With DFT-LDA, we obtain for Ge2Au2Te5 (space group P-3m1) (remark: doubtful: it includes the strain energy of another functional's geometry) a formation enthalpy of -0.01 eV atom⁻¹. With MACE-MPA-0 (machine-learned potential), we obtain for TiNiCuCd (space group P4mm) a formation enthalpy of -0.15 eV atom⁻¹. With MACE-MPA-0 (machine-learned potential), we obtain for SnCd3Hf4O12 (space group Im-3) a formation enthalpy of -2.68 eV atom⁻¹. With rev-vdW-DF2, we obtain for TiSiC2 (space group P3m1) a formation enthalpy of -0.21 eV atom⁻¹. With GGA-PBEsol, we obtain for TiSi3C4 (space group P3m1) a formation enthalpy of -0.18 eV atom⁻¹. Calculations on MoReTe4 (space group P-6m2) with DFT-LDA (remark: doubtful: it includes the strain energy of another functional's geometry) yield a formation enthalpy of -0.04 eV atom⁻¹. Calculations on LiCu3In2 (space group P63/mmc) with MACE-MPA-0 (machine-learned potential) yield a formation enthalpy of 0.07 eV atom⁻¹. With GGA-PBEsol, we obtain for TaMo2 (space group I4/mmm) a formation enthalpy of -0.17 eV atom⁻¹. Calculations on willemite-II Si3N4 (space group I-43d) with GGA-PBEsol yield a formation enthalpy of -1.17 eV atom⁻¹. Measurements on Si3N4 (β, P63) find a formation enthalpy of -827.8 kJ/mol. Calculations on Li3TaO4 (space group I4/mmm) with r²SCAN (remark: doubtful: it includes the strain energy of another functional's geometry) yield a formation enthalpy of -2.70 eV atom⁻¹. With r²SCAN, we obtain for Ti7PdSi8 (space group Pm) (remark: doubtful: it includes the strain energy of another functional's geometry) a formation enthalpy of -0.67 eV atom⁻¹. Calculations on ordered Ga0.75Al0.25Sb (space group P-4m2) with PBEsol+D3 yield a formation enthalpy of -0.11 eV atom⁻¹. With PET-OMAD-S (machine-learned potential), we obtain for TaVN2 (space group P3m1) a formation enthalpy of -0.94 eV atom⁻¹. With WC, we obtain for PdAuAg6In4 (space group Cm) (remark: doubtful: it includes the strain energy of another functional's geometry) a formation enthalpy of -0.15 eV atom⁻¹. Calculations on CaZn3O4 (space group C2/m) with SevenNet-l3i5 (machine-learned potential) yield a formation enthalpy of -1.69 eV atom⁻¹. With AM05, we obtain for cubic MoC (space group Fm-3m) a formation enthalpy of 0.09 eV atom⁻¹. Measurements on MoC (phase not stated) find a formation enthalpy of -28.5 kJ/mol (298.15 K). Calculations on NbPbSi2Ge4 (space group Pm) with SevenNet-l3i5 (machine-learned potential) yield a formation enthalpy of 0.18 eV atom⁻¹. Calculations on ordered Hf0.4Zr0.4Ti0.2O2 (space group R-3m) with SevenNet-l3i5 (machine-learned potential) yield a formation enthalpy of -3.24 eV atom⁻¹. Calculations on PdSe2 (space group Pbca) with rev-vdW-DF2 (remark: doubtful: the cell's symmetry or starting geometry may have kept it from a lower structure) yield a formation enthalpy of -0.27 eV atom⁻¹. Calculations on HfSnSi2O8 (space group I-4m2) with MS2 (remark: doubtful: it includes the strain energy of another functional's geometry) yield a formation enthalpy of -2.83 eV atom⁻¹. Calculations on In4P3As (space group Cm) with PBEsol+D3 (remark: doubtful: it includes the strain energy of another functional's geometry) yield a formation enthalpy of -0.21 eV atom⁻¹. Calculations on PtPd2NiSi4 (space group Pm) with DFT-LDA (remark: doubtful: it includes the strain energy of another functional's geometry) yield a formation enthalpy of -0.63 eV atom⁻¹. With DFT-LDA, we obtain for MoPtSe4 (space group P-6m2) (remark: doubtful: it includes the strain energy of another functional's geometry) a formation enthalpy of -0.30 eV atom⁻¹. With MACE-MPA-0 (machine-learned potential), we obtain for MoRuN2 (space group C2/c) (remark: doubtful: the cells may differ in a second way, such as a distortion that only some of them made, so their differences needn't come from the stated change) a formation enthalpy of 0.06 eV atom⁻¹. With GGA-PBE, we obtain for ordered Hf0.5Zr0.5SiO4 (space group P2) a formation enthalpy of -2.90 eV atom⁻¹. With GGA-PBEsol, we obtain for VSiC2 (space group P63mc) a formation enthalpy of 0.08 eV atom⁻¹. Calculations on TaNbSi4 (space group P2) with r²SCAN yield a formation enthalpy of -0.49 eV atom⁻¹. With DFT-LDA, we obtain for PtCuAl (space group Fmmm) (remark: doubtful: it includes the strain energy of another functional's geometry) a formation enthalpy of -0.24 eV atom⁻¹. With GGA-PBEsol, we obtain for Ag2H2OTe (space group Pm) a formation enthalpy of -0.16 eV atom⁻¹. With PET-OMat-S (machine-learned potential), we obtain for ordered SnSe0.5Te1.5 (space group P3m1) (remark: doubtful: it includes the strain energy of another functional's geometry) a formation enthalpy of -0.07 eV atom⁻¹. Calculations on ScBAl2N4 (space group P-42m) with PET-OMAD-S+D3(BJ) (machine-learned potential) yield a formation enthalpy of -1.23 eV atom⁻¹. Calculations on beta-V2N (space group P-31m) with SevenNet-0 (machine-learned potential) yield a formation enthalpy of -1.00 eV atom⁻¹. Measurements on V2N (P-31m) find a formation enthalpy of -264.5 kJ/mol (298 K).